With RPBE ΔSCF on r2SCAN+rVV10 geometries, we obtain for a C atom (in C2H6ClSi; bonded to 3 H and Si; one of 2 alike) of reacted SiMe2Cl2 (split into C2H6ClSi (on Co) and Cl (on Co and Si)) on CoSi₂(111) (bare, Si-Co-Si termination) (coverage 0.91 × 10¹⁴ cm⁻²) (remark: not checked against measurements; other products may be lower) a core-level C 1s binding-energy shift (relative to C bonded to 3 H and Si in gaseous SiMe2Cl2, after adding the adsorbate-free surface's work function) of -2.26 eV.

Calculations on a C atom (bonded to 3 H and Al; one of 2 alike) of intact adsorbed AlMe2(OiPr) on amorphous Si3N4 with 4.3 NH2 and 4.3 NH per nm² (coverage 0.86 per nm²) with HSE06 ΔSCF on r2SCAN+rVV10 geometries (remark: not checked against measurements; one small patch, and a learned potential made the glass; the surface is metastable, as it has a lower form) yield a C 1s CLS (reference: C bonded to 3 H and Al in AlMe2(OiPr) gas) of -2.21 eV.

Calculations on a C atom (bonded to 1 H at 1.08 Å and 3 Si at 1.86 to 1.88 Å; bonded to the added H; 3.9 Å into the 4H-SiC from the interface at the Si face (0001) of 4H-SiC) (the higher in binding energy of 2 such) at a Si vacancy with added 4 H (charge 0; 3.2 Å into the 4H-SiC from the interface at the Si face (0001) of 4H-SiC) in a stack of SiO₂ on the polar planes of SiC (4H polytype) with PBEsol ΔSCF on HSE06 geometries (remark: atoms' shifts narrowly missed their lab check; one small model of the interface) yield a C 1s chemical shift relative to the same atom in the absence of the defect of 0.03 eV, an initial-state term of ΔEB(C 1s) relative to the same atom in the defect-free model of -0.22 eV and a final-state contribution to the C 1s core-level shift relative to the same atom without the defect of 0.25 eV.

With r2SCAN ΔSCF on r2SCAN+rVV10 geometries, we obtain for a C atom (bonded to N and 2 C; C-N 1.38 Å, C-C 1.40 Å) of intact adsorbed benzotriazole on dehydrated amorphous SiO₂ with strained, exposed Si sites and 1.4 free OH/nm² (coverage 0.69 × 10¹⁴ cm⁻²) (remark: not checked against measurements; one small patch, and a learned potential made the glass; the surface is metastable, as it has a lower form) a core-level C 1s binding-energy shift (relative to C bonded to N and 2 C in gaseous benzotriazole, 1.38, 1.40 and 1.41 Å from its heavy neighbours) of 1.52 eV, an initial-state part of the C 1s shift (relative to C bonded to N and 2 C in gaseous benzotriazole, 1.38, 1.40 and 1.41 Å from its heavy neighbours) of 2.28 eV and a final-state (screening) part of the C 1s shift (relative to C bonded to N and 2 C in gaseous benzotriazole, 1.38, 1.40 and 1.41 Å from its heavy neighbours) of -0.76 eV.

With RPBE ΔSCF on r2SCAN+rVV10 geometries, we obtain for a C atom (bonded to 3 H and C; one of 3 alike) of intact adsorbed tBuCOOH on Mo(110), with half a layer of O in threefold hollows (2×1) (coverage 0.89 per nm²) (remark: not checked against measurements; the hole is probably overscreened in this small cell; a charge-transfer final state, so the main line may lie higher) a core-level C 1s binding-energy shift (relative to C bonded to 3 H and C in gaseous tBuCOOH, after adding the adsorbate-free surface's work function) of -0.11 eV.

With HSE06 ΔSCF on r2SCAN+rVV10 geometries, we obtain for a C atom (in C2H5S; bonded to 2 H, C and S) of the adsorbed product of the step OH* + EtSH → SEt* + H2O on hydroxyl-terminated beta-Ga₂O₃ (010) surface carrying 5.8 OH/nm² at terminal sites and 5.8 OH/nm² at bridging sites (coverage 0.73 × 10¹⁴ cm⁻²) (remark: not checked against measurements; the product may have lower forms) a core-level C 1s binding-energy shift (relative to C bonded to 2 H, C and S in gaseous EtSH) of -1.32 eV.

With PBEsol ΔSCF on r2SCAN+rVV10 geometries, we obtain for a C atom (in C2H7AlN; bonded to 3 H and C) of the adsorbed product of the step N-AlEt2* + NH3 → N-AlEt(NH2)* + C2H6 (earlier: AlEt3 monomer binds at N-H and loses Et as C2H6) on AlN(10-10), with one NH2 on each top Al and one H on each top N (coverage 1.08 per nm²) (remark: not checked against measurements; the product may have lower forms) a C 1s core-level shift with respect to C bound to 3 H and one C in gas-phase triethylaluminum of -1.24 eV.

With PBEsol ΔSCF on r2SCAN+rVV10 geometries, we obtain for a C atom (bonded to 3 H and Hf; one of 2 alike) of intact adsorbed HfCp2Me2 on clean (0001) surface of ruthenium (coverage 0.99 × 10¹⁴ cm⁻²) (remark: not checked against measurements; at best metastable, as a reacted form is lower; the hole is probably overscreened in this small cell; a charge-transfer final state, so the main line may lie higher) a core-level C 1s binding-energy shift (relative to C bonded to 3 H and Hf in gaseous HfCp2Me2, after adding the adsorbate-free surface's work function) of 0.24 eV.

With PBEsol ΔSCF on r2SCAN+rVV10 geometries, we obtain for a C atom (bonded to O and 2 C) of intact adsorbed hexafluoroacetylacetone (enol) on bare monoclinic HfO2(-111) (coverage 0.76 per nm²) (remark: not checked against measurements; at best metastable, as a reacted form is lower) a XPS chemical shift of C 1s referenced to C bound to O and 2 C in gaseous Hhfac, with bond lengths to heavy atoms of 1.23, 1.43 and 1.54 Å of -2.19 eV.

Calculations on a C atom (in a molecule with no bond to the surface; bonded to 3 H and Si; C-Si 1.86 Å; one of 2 alike) of intact adsorbed SiMe3Cl on amorphous Al2O3 with 7.2 OH per nm² (coverage 0.90 per nm²) with r2SCAN ΔSCF on r2SCAN+rVV10 geometries (remark: not checked against measurements; one small patch, and a learned potential made the glass; the surface is metastable, as it has a lower form; at best metastable, as a reacted form is lower) yield a C 1s binding energy minus that of C bonded to 3 H and one Si in Si(CH3)3Cl gas of -0.89 eV, an initial-state part of the C 1s shift (relative to C bonded to 3 H and Si in gaseous SiMe3Cl) of -0.02 eV and a final-state (screening) part of the C 1s shift (relative to C bonded to 3 H and Si in gaseous SiMe3Cl) of -0.87 eV.

Calculations on a C atom (bonded to H and 2 C, and to Si of the surface; one of 2 alike) of intact adsorbed benzotriazole on bare Si(100), with buckled dimers (p(2×2)) (coverage 0.85 per nm²) with r2SCAN ΔSCF on r2SCAN+rVV10 geometries (remark: not checked against measurements) yield a core-level C 1s binding-energy shift (relative to C bonded to H and 2 C in gaseous benzotriazole, 1.38 and 1.41 Å from its heavy neighbours) of -0.59 eV, an initial-state part of the C 1s shift (relative to C bonded to H and 2 C in gaseous benzotriazole, 1.38 and 1.41 Å from its heavy neighbours) of 1.52 eV and a final-state (screening) part of the C 1s shift (relative to C bonded to H and 2 C in gaseous benzotriazole, 1.38 and 1.41 Å from its heavy neighbours) of -2.11 eV.

With PBEsol ΔSCF on r2SCAN+rVV10 geometries, we obtain for a C atom (in C10H10Ru; bonded to 2 C and Ru, and to Si of the surface) of reacted RuCp2 (rearranged) on bare NiSi (010) substrate (Pnma axes, b < a, c) (coverage 0.89 × 10¹⁴ cm⁻²) (remark: not checked against measurements; the thin slab distorts; the surface is metastable, as it has a lower form; other products may be lower) a binding-energy shift ΔEB of the C 1s level from that of C bound to H, 2 C and Ru in gaseous Cp2Ru after addition of the adsorbate-free surface's work function φ of -0.83 eV.

With PBEsol ΔSCF on r2SCAN+rVV10 geometries, we obtain for a C atom (in C5H8InO3; bonded to H and 2 C) of the adsorbed product of the step O-In(acac)2* + H2O → O-In(OH)(acac)* + Hacac (earlier: In(acac)3 binds at O-H and loses acac as Hacac) on amorphous InGaZnO4 with 6.9 OH per nm² (coverage 0.86 per nm²) (remark: not checked against measurements; one small patch, and a learned potential made the glass; the surface is metastable, as it has a lower form; the product may have lower forms) a core-level C 1s binding-energy shift (relative to C bonded to H and 2 C in gaseous In(acac)3) of -0.61 eV.

With r2SCAN ΔSCF on r2SCAN+rVV10 geometries, we obtain for a C atom (in CH3Ga; bonded to 3 H and Ga) of reacted GaMe3 (split into CH3Ga (on Ir) and 2 × CH3 (on Ir)) on bare Ir(111) (coverage 0.98 per nm²) (remark: not checked against measurements; other products may be lower) a ΔBE(C 1s) vs. C bonded to 3 H and Ga in GaMe3(g) (adsorbate-free surface work function added) of -0.48 eV, an initial-state part of the C 1s shift (relative to C bonded to 3 H and Ga in gaseous GaMe3, after adding the adsorbate-free surface's work function) of 1.64 eV and a final-state (screening) part of the C 1s shift (relative to C bonded to 3 H and Ga in gaseous GaMe3, after adding the adsorbate-free surface's work function) of -2.12 eV.

With r2SCAN ΔSCF on r2SCAN+rVV10 geometries, we obtain for a C atom (bonded to 3 H and N; one of 4 alike) of intact adsorbed Hf(NEtMe)4 on clean monoclinic ZrO₂(1̄11) slab (coverage 0.75 × 10¹⁴ cm⁻²) (remark: not checked against measurements) a C 1s core-electron binding energy (CEBE) relative to that of C with 3 H and one N as bonded neighbors in the free TEMAH molecule of -0.78 eV, an initial-state C 1s CLS (ref. C bound to 3 H and N in TEMAH gas) of 0.41 eV and a screening contribution to the C 1s binding energy shift with respect to C bound to 3 H and N in gaseous TEMAH of -1.19 eV.